rVV10 gives C₂₀H₁₃Br₂P in P1̄, No. 2 an electron effective mass m* of 2.28 m0.